DFT results

Within HSE06@PBE, W4SSe7 in Pm is found to have a theoretical band gap of 1.3 eV.

Within DFT (LDA), AgH4InO4 in P2/m is found to have a theoretical band gap of 0.2 eV.